Simulation summary

Calculations on polar o-HfO$_2$ co-doped on the cation sublattice with Al (6.25%) and Ta (6.25%) (clamped to the polar phase's (001) plane at 0% biaxial strain, in its own lowest orientation, one quasi-random Hf28Al2Ta2O64 cell) with GGA-PBEsol (remark: not checked against measurements) yield a shortest axis of the pseudocubic unit cell of 4.981 angstrom, an intermediate edge length of the pseudocubic cell of 5.020 angstrom and a largest pseudocubic lattice parameter of 5.230 angstrom.
With r²SCAN+rVV10, we obtain for an orthorhombic (Pca2_1) Hf$_{0.5}$Zr$_{0.5}$O$_2$(001) ferroelectric capacitor with Ag(111) electrodes at zero bias (8 cation planes thick, ordered alloy, fcc Ag strained to fit the film, abrupt single-domain model, polarization counted from cubic fluorite, polarized from bottom to top, with one O moved from the film's outermost layer into the electrode at the top interface, one per 79 Å², neutral cell, planes counted from the interface that the polarization points away from) (remark: not checked against measurements) a Fermi-level density of states of cation layer 7 of 0.0072 per eV per cation and a Fermi-level density of states of cation layer 8 of 0.16 per eV per cation.
Calculations on an extra Mo atom in amorphous ZrO2 (charge 0, mean over cells' lowest sites) with HSE06 on r²SCAN geometries (remark: not checked against measurements; a learned potential made the glass; an electronic state is unsure) yield a solution energy with a gas-phase Mo atom as reference of -2.19 eV.
Calculations on an O atom (bonded to 2 In and 1 Ga at 1.84 to 2.33 Å) in a-In–Ga–Zn–O with cation ratio In:Ga:Zn = 1:4:1 (defect-free, quenched sample 5) with LAK on r²SCAN geometries (remark: such values missed their lab check; a learned potential made the glass) yield a ¹⁷O quadrupole coupling C_Q (eQV_zz/h) of 4.41 MHz.